{"compound": "YAg2Al2", "space_group": "I4/mmm", "method": "GGA-PBEsol", "DOS near EF (about ±0.2 eV) [states/eV per atom]": 0.525}
{"compound": "Ba2RhPdSn4", "space_group": "Amm2, no. 38", "method": "GGA-PBEsol", "DOS near EF (about ±0.2 eV) [states/eV per atom]": 0.446}
{"compound": "Cr7Ga3", "space_group": "C2/m, no. 12", "method": "GGA-PBEsol", "remark": "doubtful", "compression modulus [GPa]": 150}
{"compound": "Y3ScO6", "space_group": "R-3, no. 148", "method": "r²SCAN", "conduction-band effective mass [m_e]": 0.59}
{"compound": "Fe3Pt", "space_group": "Pm-3n, no. 223", "system": "uud spin arrangement", "method": "HSE", "remark": "doubtful", "energy relative to the FM-initialized state [meV per Fe atom]": 288.6}
{"compound": "CoRu5Sn6", "space_group": "C2/m, no. 12", "method": "PBEsol+DMFT", "largest paramagnetic-state d-shell local moment at long times [μB]": 1.290, "max. instantaneous d moment [μB]": 1.701, "mass enhancement factor": 2.208}
{"compound": "BaIn2O4", "space_group": "P21/m, no. 11", "method": "SevenNet-0 (machine-learned potential)", "lowest q = 0 optical phonon frequency ν_opt (minus sign if imaginary) [cm-1]": 53.20}
{"compound": "Al3N2Sb", "space_group": "Immm, no. 71", "method": "HSE", "DOS near EF (about ±0.2 eV) [states/eV per atom]": 0.243}
{"compound": "Ti5Mo3C2N2", "space_group": "C2", "method": "HSE", "DOS near EF (about ±0.4 eV) [states/eV per atom]": 0.413}
{"compound": "LiTiPb2O6", "space_group": "R3, no. 146", "system": "+3% [1-100] uniaxial strain", "method": "r²SCAN", "DOS near EF (about ±0.2 eV) [states/eV per atom]": 0.275, "energy difference ΔE with respect to the unstrained lattice [meV atom⁻¹]": 4.859, "axial stress under uniaxial loading (tensile positive) [GPa]": 4.262}
{"compound": "TaTiMo5Pd", "space_group": "Immm, no. 71", "method": "PET-OMat-S (machine-learned potential)", "lowest q = 0 optical phonon frequency ν_opt (minus sign if imaginary) [cm-1]": 44.63}
{"compound": "Ti3VN4", "space_group": "Cmmm", "method": "PET-OMAD-S (machine-learned potential)", "remark": "without LO-TO splitting", "highest Γ-point phonon frequency [cm-1]": 626}
{"compound": "Ag2Cu3", "space_group": "R-3m", "method": "HSEsol", "DOS near EF (about ±0.2 eV) [states/eV per atom]": 0.231}
{"compound": "CsBiSSe", "space_group": "R3m, no. 160", "method": "PET-OMat-S (machine-learned potential)", "remark": "without LO-TO splitting", "highest Γ-point phonon frequency [cm-1]": 210}
{"compound": "Co2NiSn", "space_group": "P4/mmm", "method": "HSE", "remark": "doubtful: it relaxed to a cell whose proportions differ from the given one's by over 8%", "V/N [A^3/atom]": 13.5}
{"compound": "KNa2YCl6", "space_group": "R3", "system": "+3% biaxial strain in the (0001) plane", "method": "DFT-LDA", "V/N [A^3/atom]": 26.4}